When gaseous SI2⁻ (doublet, anion of: sulfur diiodide) is calculated with ωB97X-D3(BJ), the length of the shortest bond between central S and ligand I is 2.364 Å, the longest center-to-ligand S–I distance is 2.873 Å and the I–S–I angle is 112 deg.